DFT results

[r²SCAN] CsYIn2I2Br4 (space group P1): volume = 41.0 Å³ per atom
[PET-OMAD-S (machine-learned potential)] BaSrBiBr (space group R-3m): volume = 40.9 Å³ per atom
[PET-MAD-S 1.6 (machine-learned potential)] YCu2Al (space group R-3m): volume = 17.5 Å³ per atom
[HSE06] Sr2CdTeO6 (space group Fm-3m): volume = 13.9 Å³ per atom
[r²SCAN] ordered BeSn0.5Ge0.5P2 (space group I-4): volume = 18.7 Å³ per atom
[r²SCAN] C15b MgSnCu4: volume = 14.2 Å³ per atom
[PBEsol] Si5C3Ge2 (space group I-4m2), -1.6% biaxial strain in the (001) plane: volume = 13.5 Å³ per atom
[PBEsol] MgSnHg2S4 (space group Cm): volume = 23.1 Å³ per atom